Rh5Sn2Y [Immm, No. 71] by r2SCAN → 4d-projected electron count per Y site in the occupied bands 1.9, occupied Y 4d band center relative to the Fermi level -2.43 eV, 4d-projected electron count per Rh site in the occupied bands 8.4, occupied Rh 4d band center relative to the Fermi level -2.31 eV, 5s-projected electron count per Sn site in the occupied bands 1.4, occupied Sn 5s band center relative to the Fermi level -7.93 eV
La4O4S3 [Amm2, No. 38] by r2SCAN → 3p-projected electron count per S site in the occupied bands 4.5, VBM-referenced center of mass of the occupied S 3p partial DOS -1.78 eV
Ga2LaY3 [Pmc2_1, No. 26] by r2SCAN → 5d-projected electron count per La site in the occupied bands 2.2, occupied La 5d band center relative to the Fermi level -1.29 eV, 4f-projected electron count per La site in the occupied bands 0.1, occupied La 4f band center relative to the Fermi level -0.88 eV, 4d-projected electron count per Y site in the occupied bands 1.9, occupied Y 4d band center relative to the Fermi level -1.38 eV
Br8Fe2Fr [C2/m, No. 12] by r²SCAN+U+rVV10 → 3d-projected electron count per Fe site in the occupied bands 5.9, occupied Fe 3d band center relative to the Fermi level -5.46 eV, 4p-projected electron count per Br site in the occupied bands 5.4, occupied Br 4p band center relative to the Fermi level -1.47 eV
CoMg30MnO32 [P4/mmm, No. 123] by r²SCAN+U → 3d-projected electron count per Co site in the occupied bands 7.2, VBM-referenced center of mass of the occupied Co 3d partial DOS -3.31 eV, 3d-projected electron count per Mn site in the occupied bands 5.2, VBM-referenced center of mass of the occupied Mn 3d partial DOS -2.51 eV, 2p-projected electron count per O site in the occupied bands 5.5, VBM-referenced center of mass of the occupied O 2p partial DOS -3.74 eV
CCa2Ga2Ru2 [C2/m, No. 12] by r2SCAN → 2p-projected electron count per C site in the occupied bands 3.1, occupied C 2p band center relative to the Fermi level -4.10 eV
NaCr2CmO8 [I-4m2, No. 119] by r2SCAN → 3d-projected electron count per Cr site in the occupied bands 3.9, VBM-referenced center of mass of the occupied Cr 3d partial DOS -4.10 eV, Cm 6d orbital occupancy per atom 1.1, center of gravity of occupied Cm 6d states relative to the valence band edge E_v -3.24 eV, Cm 5f orbital occupancy per atom 7.1, center of gravity of occupied Cm 5f states relative to the valence band edge E_v -0.52 eV
KCuPdO2 [Imma] by r2SCAN → 2p-projected electron count per O site in the occupied bands 5.0, VBM-referenced center of mass of the occupied O 2p partial DOS -4.24 eV
SrMn3(AsO4)3 [Imma] by r²SCAN+U → 3d-projected electron count per Mn site in the occupied bands 5.1, VBM-referenced center of mass of the occupied Mn 3d partial DOS -2.87 eV, 4s-projected electron count per As site in the occupied bands 0.5, VBM-referenced center of mass of the occupied As 4s partial DOS -9.77 eV, 4p-projected electron count per As site in the occupied bands 1.2, VBM-referenced center of mass of the occupied As 4p partial DOS -6.04 eV
Ta4Zr3 [I4/mmm, No. 139] by r2SCAN → 4d-projected electron count per Zr site in the occupied bands 3.1, occupied Zr 4d band center relative to the Fermi level -1.44 eV, 5d-projected electron count per Ta site in the occupied bands 4.0, occupied Ta 5d band center relative to the Fermi level -1.64 eV
CaSb3O(PO4)3 [P21/m] by r2SCAN → 5s-projected electron count per Sb site in the occupied bands 1.7, VBM-referenced center of mass of the occupied Sb 5s partial DOS -6.62 eV, 5p-projected electron count per Sb site in the occupied bands 1.4, VBM-referenced center of mass of the occupied Sb 5p partial DOS -5.81 eV, 3p-projected electron count per P site in the occupied bands 1.1, VBM-referenced center of mass of the occupied P 3p partial DOS -6.63 eV
Fr2HgTe2 [C2/m] by r²SCAN+rVV10 → 5d-projected electron count per Hg site in the occupied bands 9.9, VBM-referenced center of mass of the occupied Hg 5d partial DOS -6.76 eV, 5s-projected electron count per Te site in the occupied bands 1.9, VBM-referenced center of mass of the occupied Te 5s partial DOS -9.96 eV, 5p-projected electron count per Te site in the occupied bands 5.0, VBM-referenced center of mass of the occupied Te 5p partial DOS -1.02 eV
Cu14GaIn [P4/mmm, No. 123] by r2SCAN → 3d-projected electron count per Cu site in the occupied bands 9.8, occupied Cu 3d band center relative to the Fermi level -3.16 eV, 5s-projected electron count per In site in the occupied bands 1.3, occupied In 5s band center relative to the Fermi level -6.70 eV, 5p-projected electron count per In site in the occupied bands 2.8, occupied In 5p band center relative to the Fermi level -4.16 eV
Ag6Ca12Sr [Im-3, No. 204] by r2SCAN → 4d-projected electron count per Ag site in the occupied bands 9.9, occupied Ag 4d band center relative to the Fermi level -5.16 eV
GaGeV8S16 [P-4m2] by r2SCAN → 3d-projected electron count per V site in the occupied bands 3.8, VBM-referenced center of mass of the occupied V 3d partial DOS -2.43 eV, 3p-projected electron count per S site in the occupied bands 4.6, VBM-referenced center of mass of the occupied S 3p partial DOS -3.75 eV
Tl3LaSm2S6 [C2/m] by r²SCAN+rVV10 → 6s-projected electron count per Tl site in the occupied bands 1.9, VBM-referenced center of mass of the occupied Tl 6s partial DOS -4.41 eV, 6p-projected electron count per Tl site in the occupied bands 0.9, 5d-projected electron count per La site in the occupied bands 1.7, 4f-projected electron count per La site in the occupied bands 0.2, VBM-referenced center of mass of the occupied La 4f partial DOS -1.78 eV